Calculated properties

rSCAN predicts that TiPtGeSi (P4mm, No. 99) has a formation enthalpy of -0.4 eV per atom.
LDA gives CuAlO2 (I-42d) a formation enthalpy of -2.3 eV per atom.